Computed values

Calculations on an In atom (bonded to 6 O at 2.10 to 2.51 Å) in amorphous oxide of In and Zn in the atomic ratio 1:2 (defect-free quenched configuration #6) with LAK on r2SCAN geometries (remark: such values missed their lab check, which had only other elements; a learned potential made the glass; the sign means little, as η is near 1) yield a ¹¹⁵In nuclear quadrupole coupling constant (C_Q) of -234 MHz. Calculations on a selenium vacancy with an added chlorine atom near the interface of amorphous HfO2 on monolayer WSe2 (distance to interface 1 = 1.6 Å, in 1L-WSe2) with HSE06+D3(BJ) (remark: one site in one model; its depth differs with its charge; this method missed its lab check) yield a Fermi level at the +1/-1 charge-state crossover, relative to the monolayer WSe2 VBM of 1.05 eV and a Fermi level at the -1/-2 charge-state crossover, relative to the monolayer WSe2 VBM of 1.21 eV. Calculations on the Sn_Si–Cu_i pair in α-quartz SiO2 (space group P3221) (charge +2, spin 1/2, about C1 symmetry, nucleus: Sn with 4 O at 1.86 to 2.00 Å, part of the defect, 2.98 Å from the atom with the most spin) with r2SCAN on HSE06 geometries (remark: the isotropic part lacks core polarization) yield a ¹¹⁹Sn isotropic hyperfine parameter of 48.4 MHz and an A_dip(¹¹⁹Sn) (A∥ = A_iso + 2A_dip) of -2.23 MHz. With transition-state theory on r2SCAN+rVV10, we obtain for a lone Sb adatom on stepped Au(111) at the B step (triangular microfacet) (remark: this method missed its lab check on barriers; the prefactor is assumed, and may be tenfold off) an exchange-mediated step-descent rate per path, 25 °C of 4.1e+08 s⁻¹, an exchange-mediated step-descent rate per path, 100 °C of 2.4e+09 s⁻¹, an exchange-mediated step-descent rate per path, 250 °C of 1.8e+10 s⁻¹ and an exchange-mediated step-descent rate per path, 400 °C of 5.3e+10 s⁻¹. Calculations on the reaction N(g) → N(surface) on clean Ru(10-10) surface after uptake of 13.1 N atoms/nm² (0.92 nm² supercell) with r2SCAN+rVV10 (remark: this method missed its lab check; a rebuilt layer, which a real surface needn't reach; r2SCAN+rVV10's magnetism here may be an artefact) yield an avg. reaction energy, zero to current coverage of -5.15 eV. Calculations on the gas-phase reaction AlH(CH3)2 + (CH3)2NNH2 → AlH(CH3N(CH3)NH)(CH3) + CH4 with ωB97X-D3(BJ) yield a Δ‡S at 298 K and 1 bar (singlet PES, referenced to separated reactants) of -187.0 J/(mol K) and a change in zero-point energy on going from the free reactants to the singlet transition state of -3.2 kJ/mol. Calculations on the dissociation of adsorbed CH3CC into adsorbed CH2CC and H on the Al/Ru-terminated RuAl(110) surface with harmonic transition-state theory on rev-vdW-DF2 (remark: this method missed its lab check on barriers) yield a decadic logarithm of the forward rate coefficient in s⁻¹ at 200 °C of 6.3, a decadic logarithm of the forward rate coefficient in s⁻¹ at 300 °C of 7.5, a decadic logarithm of the forward rate coefficient in s⁻¹ at 400 °C of 8.4 and a log10 of the reverse rate constant in s⁻¹ at 300 °C, per site at unit coverages of 7.5. With HSE06, we obtain for Nb_Hf in baddeleyite-type HfO2 (most stable geometry for each charge state) (remark: the supercell may bias an open shell's anisotropy; not checked against measurements) a thermodynamic transition level ε(+1/0) relative to the valence band maximum at a hydrostatic volumetric strain of -1.5% of 3.805 eV, a thermodynamic transition level ε(+1/0) relative to the valence band maximum at a hydrostatic volumetric strain of +1.5% of 3.715 eV, a (+1/0) charge transition level above the VBM at -2% biaxial strain in the (001) plane of 3.915 eV, a (+1/0) charge transition level above the VBM at +2% biaxial strain in the (001) plane of 3.648 eV, a CTL (+1/0) referenced to the valence band edge at -1% strain, uniaxial loading along [100] of 3.800 eV and a CTL (+1/0) referenced to the valence band edge at +1% strain, uniaxial loading along [100] of 3.697 eV. Calculations on an O atom (bonded to 3 In at 2.05 to 2.08 Å) in am-In2O3 (defect-free quenched configuration #5) with r2SCAN with semicore states (remark: such values missed their lab check; a learned potential made the glass) yield a C_Q (e²qQ/h) of ¹⁷O of 4.98 MHz. With r2SCAN ΔSCF on r2SCAN+rVV10 geometries, we obtain for a surface Zn atom (bonded to 3 O, and to O of the adsorbate; 1.2 Å below the adsorbate-free surface's top heavy atom) beside the adsorbed product of the step O-Sn(NMe2)3* + H2O → O-Sn(NMe2)2(OH)* + HNMe2 (earlier: Sn(NMe2)4 binds at O-H and loses NMe2 as HNMe2) on hydroxylated wurtzite ZnO(0001), with 5.6 bridging OH per nm² (coverage 0.92 per nm²) (remark: its lab check passed, but had no case like this; the slab has an unscreened polarization field; the product may have lower forms) a core-hole screening contribution to the Zn 2p3/2 BE shift relative to the substrate signal of 0.25 eV. Calculations on a single Bi adatom on clean NiSi(010) (Pnma setting with b as the shortest axis) with r2SCAN+rVV10 (remark: the thin slab distorts; the surface is metastable, as it has a lower form) yield a nearest-neighbor Ni distance at the lowest-energy site of 2.68 Å, a height h at the preferred adsorption site, above the top atom of the clean surface of 1.66 Å, a Bader charge at the most stable site of 0.24 e and an absolute Hirshfeld spin moment of the adatom at its most stable site of 0.00 μB. Calculations on Mo3Si (space group Pm-3n) (Cr3Si-type structure, in tension along [100], other stresses relaxed) with RPBE (remark: the same calculation in r2SCAN missed its lab check; in r2SCAN an instability sets in before the peak) yield an ideal strength in tension (first peak of the true stress vs. strain curve) of 36.2 GPa.